First-principles data

trimolybdenum silicide [Pm-3n], P_i
functional: RPBE + defect scattering theory
remark: not checked against measurements; a host atom left its site as it relaxed
Δρ_0/c in the dilute limit: 22.2 μΩ cm per at.%

single Sr atom on freestanding pristine monolayer PtS2 in the 1T phase
functional: RPBE on r²SCAN+rVV10 geometries
remark: the same calculation in r2SCAN+rVV10 missed its lab check
binding energy at the global-minimum site with respect to the free atom, positive if bound: 2.11 eV
E_TS (through-sheet penetration, free atom = 0): 1.63 eV

Nb2B3 [Cmcm], orientation-averaged, single crystal, diffuse surface scattering (p = 0)
functional: r²SCAN+SOC + a Boltzmann size-effect model
remark: not checked against measurements; its bulk resistivity comes from a calculation that missed its lab check
resistivity of a 5 nm wide square wire at 295 K: 35.5 uOhm cm
resistivity of a 10 nm wide square wire at 295 K: 23.8 uOhm cm
resistivity of a 20 nm wide square wire at 295 K: 18.0 uOhm cm
resistivity of a 50 nm wide square wire at 295 K: 14.6 uOhm cm

free pair of neutral niobium and gold atoms, lowest state found, head-on (180° c.m. scattering), c.m. energies
functional: scalar-relativistic LDA
remark: not checked against measurements
apsis of the collision at 1000 eV: 0.728 Å
apsis of the collision at 3000 eV: 0.532 Å

gas-phase dissociative electron attachment e⁻ + 1-C4F8 → CF3CFCFCF2⁻ + F, parent molecule: octafluoro-1-butene
functional: B2GP-PLYP-D3(BJ)//ωB97X-D3(BJ)
remark: not checked against measurements
thermochemical threshold E_th(0 K): 2.37 eV

ZrO2:La,Y (antipolar Pbca, La = 6.25% of cations, Y = 6.25% of cations, compensating V_O = 3.12% of O sites), stress-free, Zr28La2Y2O62 SQS supercell, one configuration
functional: LDA
remark: not checked against measurements
shortest edge length of the pseudo-cubic unit cell: 5.089 Å
intermediate axis length of the pseudocubic unit cell: 5.097 Å
max(a_pc, b_pc, c_pc): 5.209 Å

amorphous In-Ga-Zn oxide (In:Ga:Zn = 3:2:1), O atom (bonded to 2 Ga; 3.73 Å from the defect) at an O vacancy holding one H (charge +1; as H on metal; the missing O was bonded to 2 In, 1 Ga and 1 Zn; nearest metals Ga at 1.9 Å, Zn at 2.5 Å, In at 2.7 Å, In at 3.1 Å and In at 3.6 Å)
functional: HSE06 on r²SCAN geometries
remark: such values missed their lab check; a learned potential made the glass
C_Q (e²qQ/h) of ¹⁷O: 5.66 MHz

LaSn [Cmcm], r²SCAN geometry, c < a < b setting
functional: LAK + Boltzmann transport with a constant mean free path
remark: the same calculation in r2SCAN missed its lab check; so anisotropic that a polycrystal's value can lie far from the mean
low-field ordinary Hall constant at 295 K for a field applied along the a direction (positive if hole-like): 0.972 ×10⁻¹⁰ m³/C
ordinary low-field Hall coefficient R_H for B ∥ b at 295 K (negative for electrons): 4.77 ×10⁻¹⁰ m³/C
normal Hall coefficient at 295 K in a weak magnetic field parallel to c (negative for n-type conduction): 5.24 ×10⁻¹⁰ m³/C
direction-averaged ordinary low-field Hall coefficient R_H at 295 K (negative for electrons): 3.66 ×10⁻¹⁰ m³/C

gas-phase ion-pair formation e⁻ + Et2S2 → CH3CH2SSCH2⁺ (rearranged) + CH3⁻ + e⁻, parent molecule: diethyl disulfide
functional: CCSD(T)//ωB97X-D3(BJ)
remark: not checked against measurements
thermochemical threshold E_th(0 K): 10.19 eV

loss of one F atom from adsorbed CF2O to the Rh(111) surface, leaving CFO* and F*
functional: harmonic transition-state theory on RPBE//rev-vdW-DF2
remark: no saddle was found on the path; the reactant is unbound in this method, so this means little
log10 k_f(200 °C) in s⁻¹: 12.9
log10 k_f(300 °C) in s⁻¹: 13.1
log10 k_f(400 °C) in s⁻¹: 13.1

a-Ta2O5 (4.7 OH nm⁻²) with coadsorbed MoCl4* + Cl* from MoCl5 (one surface O abstracted by Mo in the relaxed structure), reaction MoOCl4* + H2 → MoHCl4(OH)*, in-plane cell area 1.27 nm², pressure of the gas 10 Pa
functional: transition-state theory on r²SCAN+rVV10
remark: not checked against measurements; a higher saddle may lie on the way; one patch of a glass that a learned potential made; the precursor's own reaction is doubtful; the reference surface relaxed to a lower form; the slab has a lower form; with estimated vibrations
log10 of the attempt frequency for reaction from the adsorbed state in s⁻¹ at 250 °C: 10.1
log10 of the forward rate constant from the adsorbed state (s⁻¹) at 250 °C: -7.3

rutile TiO2 with 2 La for Ti and 1 O vacancy in 8 formula units, lowest arrangement found, (110) film clamped to the lattice of SnO2, space group P1, the ideal rutile cell's axes a ≤ b, single domain at 0 K and fixed strain
functional: LDA
remark: the same calculation in r2SCAN+rVV10 missed its lab check; the rutile cell is probably only metastable; the rutile cell is partly reconstructed; functionals disagree on how polar it is; for one orientation of the dopants; undoped rutile TiO2 comes out much too soft
isotropic average of the static dielectric tensor: 27.1
static dielectric constant ε_s normal to the film plane: 15.9
static κ along the a axis: 19.7
static dielectric constant along b: 19.9
zero-frequency relative permittivity for E ∥ c: 41.6

NF3 on alpha-cristobalite SiO2(101) bearing 4.9 surface Si-CH3 groups per nm², coverage 0.61 per nm², reacted: split into CH3NF2 (with CH3 from the surface, unbound) and F (on Si), 1 F-N bond opened
functional: RPBE-D3//r²SCAN+rVV10
remark: not checked against measurements; other products may be lower
adsorption energy of the reacted state relative to the gas-phase molecule (negative if exothermic): -3.14 eV

an extra Ru atom in amorphous Ir45Ta55, relaxed from the largest voids, mean over sites
functional: r²SCAN
remark: a learned potential made the glass
Ru Bader charge at the local minimum: -0.77 e
Bader atomic volume of Ru in the relaxed resting position: 16.7 Å^3
local magnetic moment of Ru in the relaxed position: 0.0 μ_B
nearest-neighbour distance from Ru at its equilibrium position: 2.48 Å

HfO2 in the polar orthorhombic (Pca2₁) phase with anion-site N (3.12%) and compensating vacancies on 1.56% of the O sites, σ = 0, Hf32O61N2 supercell
functional: HSE06
remark: not checked against measurements
VRH bulk modulus: 224 GPa
shear modulus (Voigt–Reuss–Hill average): 115 GPa

niobium arsenide [I41md], suspended (001)-oriented film, 1.77 nm in thickness,, thickness: 12 atomic layers, termination: asymmetric (Nb on top), top-side adsorbate: ordered N at 8.3 atoms/nm², temperature: 300 K, transport axis: in-plane <100> with the lower conductance
functional: RPBE on rescaled r²SCAN geometries
remark: not checked against measurements
ballistic conductance per width G/W at -0.2 eV relative to the Fermi level: 8.93 G₀/nm
ballistic conductance per width G/W at -0.1 eV relative to the Fermi level: 8.40 G₀/nm
ballistic conductance per width G/W at +0.1 eV relative to the Fermi level: 4.92 G₀/nm
ballistic conductance per width G/W at +0.2 eV relative to the Fermi level: 3.56 G₀/nm